First-principles data

LaCa3Sr2Te6 (C2/m), neutral lanthanum on the strontium site (LaSr), 36-atom cell
functional: PBEsol
DOS near EF (about ±0.4 eV): 0.335 states/eV per atom

β-Sr2SiO4 (P21/c), Na substituting for Sr (8-fold site), 1 in 8
functional: PBEsol+D3(BJ)
remark: doubtful: it includes the strain energy of another functional's geometry
substitution energy E_sub: 5.13 eV

4H-Ge (P63/mmc), Ti substituting for Ge (site 2 of 2), 1 in 32
functional: HSE06
calculated largest eigenvalue gap in the neighborhood of the Fermi level: 0.719 eV
calculated energy separation between the highest filled and lowest empty states: 0.719 eV

Sn3IrCa3 (P-1)
functional: OFR2
DOS near EF (about ±0.4 eV): 0.435 states/eV per atom

Fe2MnF8 (I-42m), (101) slab, 8.7 Å film
functional: PBEsol+DMFT
remark: not the ground state
largest long-lived d-shell local moment in the paramagnetic state: 4.905 μB
maximum equal-time d-shell moment: 4.915 μB

Sn6Rh4La (I-42m)
functional: r2SCAN+SOC
calculated energy gap: 0.00 eV

cobalt monoselenide (R-3m), atomically thin sheet, 4 layers
functional: r2SCAN+rVV10
mean nearest-neighbour (NN) spacing: 2.263 angstrom
thickness d from the bottommost to the topmost atom: 21.57 angstrom
avg. interlayer spacing: 6.172 angstrom

NbAu2Zn3 (P4/mmm), (101) surface, 11.1 Å film
functional: PBEsol
work function φ: 4.77 eV

strontium calcium orthosilicate (P2_1/m), neutral lithium at an interstitial site (Li(i)), 28-atom cell, from the pure elements
functional: HSE06
remark: doubtful: it includes the strain energy of another functional's geometry
formation energy E_f: 1.88 eV

La2Rh2In (P4/mbm), Ce substituting for La, 1 in 12
functional: r2SCAN
DOS near EF (about ±0.4 eV): 0.646 states/eV per atom

CuKRbAs (P2_1/m), substitutional calcium on the rubidium site (CaRb), 1 in 8
functional: r2SCAN+SOC
remark: doubtful: it includes the strain energy of another functional's geometry
substitution energy E_sub: 0.64 eV

Zn4SSe3 (P3m1), (11-20) surface, 9.8 Å film
functional: HSE06
mean nearest-neighbour (NN) spacing: 2.378 angstrom
vertical distance between the film's topmost and bottommost nuclei: 8.356 angstrom
minimum interatomic distance: 2.249 angstrom

FeOsIn6 (Pmn21)
functional: r2SCAN
strong-absorption edge at α = 10 × 10⁴ cm⁻¹: 0.897 eV
reflectance (589 nm): 48.51 %
n at 589 nm: 4.849
k at 589 nm: 1.858
n at 193 nm: 0.856
k at 193 nm: 2.479

BiSrO2Br (P2_1/m), (010) slab, 10.6 Å film
functional: r2SCAN+rVV10
ionisation energy: 5.35 eV

Hf3Ni4Si4 (Immm), neutral Hf vacancy (12-fold site), 33-atom cell
functional: PBEsol
DOS near EF (about ±0.4 eV): 0.496 states/eV per atom

A15 trimolybdenum silicide (Pm-3n), substitutional niobium on the silicon site (NbSi), 1 in 8
functional: PBEsol
substitution energy E_sub: 2.34 eV

Cu2Ge3O8 (C2/m), (100) slab, 14.4 Å film
functional: PBEsol
remark: not the ground state
total magnetic moment per atom: 0.15 Bohr magnetons per atom

Pt8Pd (I4/mmm), (110) surface, 5.9 Å film
functional: PBEsol
DOS near EF (about ±0.2 eV): 1.906 states/eV per atom

V4Ti3Zr3Si6 (Amm2), neutral vanadium self-interstitial, 32-atom cell, from the pure elements
functional: OFR2
remark: doubtful: it includes the strain energy of another functional's geometry
formation energy E_f: 2.28 eV

AlInPd2Ba (P4/nmm), (100) slab, 9.1 Å film
functional: r2SCAN+rVV10
work function φ: 3.38 eV

Hf5Zn (P4/mmm), (110) surface, 4.4 Å film
functional: HSE03
calculated energy gap: 0.00 eV

CdI2-type SiS2 (P-3m1), Ir substituting for Si, 1 in 9
functional: PBEsol
remark: doubtful
total magnetization of the cell: 0.000 μB
maximum site-projected spin moment: 0.000 μB

Ag3AuIn4Sn4 (P-43m)
functional: PBEsol
ΔE_mix vs. F-43m AgInSn and F-43m AuInSn: 1.694 meV atom⁻¹

TiCoAl4 (Amm2), neutral C interstitial, 36-atom cell
functional: PBEsol
DOS near EF (about ±0.4 eV): 0.547 states/eV per atom

Mg2YPd3 (P4/mmm)
functional: HSE06
DOS near EF (about ±0.4 eV): 0.363 states/eV per atom

CoCuSn4 (P4/mmm), (101) surface, 10.8 Å film
functional: HSE12s
remark: doubtful: it includes the strain energy of another functional's geometry
surface energy σ: 0.60 J m⁻²

NiCoB2 (Pm)
functional: r2SCAN
theoretical density: 7.454 g/cm3
mean nearest-neighbour (NN) spacing: 1.930 angstrom
Ni–neighbour distance averaged over the 7 closest atoms: 2.126 angstrom
Co–neighbour distance averaged over the 7 closest atoms: 2.119 angstrom

Pd3AsSe (C2/m), (001) slab, 19.2 Å film
functional: PET-OMAD-S (machine-learned potential)
surface energy σ: 0.47 J m⁻²

PdRh2Ir4Cr (P-4m2)
functional: r2SCAN
remark: doubtful
total magnetic moment per atom: 0.04 Bohr magnetons per atom

Ti5ZrC6 (P-3m1)
functional: HSE06
DOS near EF (about ±0.4 eV): 0.107 states/eV per atom

InSb3Se4Te2, sheet
functional: PBEsol
remark: doubtful
ionisation energy: 5.46 eV

G-phase Al12Mn, substitutional chromium on the manganese site (CrMn), 1 in 4
functional: r2SCAN
substitution energy E_sub: 0.21 eV